Task: estimate the SevenNet-0 (machine-learned potential) result for the (110) surface of Fe2Si in P4/mmm (7.8 Å film).
Answer: surface energy per unit area 1.51 J/m2

Q: What does HSE06 give for the (100) facet of Hg$_{5}$Mn$_{2}$ in P4/mbm (4.9 Å film) (remark: doubtful: it includes the strain energy of another functional's geometry)?
A: The surface energy per unit area is 0.49 J/m2.

Q: What does PET-OMat-S (machine-learned potential) give for the (11$\bar{2}$0) facet of Ca$_{3}$STe$_{2}$ in P$\bar{3}$m1 (4.3 Å film)?
A: The surface energy per unit area is 0.48 J/m2.

Task: estimate the MACE-MPA-0 (machine-learned potential) result for the (001) facet of Cr$_{2}$NiS$_{4}$ in C2/m (15.4 Å film).
Answer: surface energy per unit area 1.11 J/m2

Q: What does MACE-MPA-0 (machine-learned potential) give for the (10-10) surface of La2Zn6Ge3 in P-62m (19.7 Å film)?
A: The surface energy per unit area is 0.91 J/m2.

Task: estimate the PBEsol result for the (11$\bar{2}$0) facet of PdIr$_{2}$Cr in R$\bar{3}$m (13.4 Å film).
Answer: surface energy per unit area 2.92 J/m2

Q: What does LDA give for the (10$\bar{1}$1) facet of IrRu$_{2}$O$_{6}$ in P$\bar{3}$m1 (11.2 Å film) (remark: doubtful: it includes the strain energy of another functional's geometry)?
A: The surface energy per unit area is 1.43 J/m2.

Task: estimate the r²SCAN result for the (100) facet of Ag$_{3}$Pt in I4/mmm (6.1 Å film).
Answer: surface energy per unit area 1.27 J/m2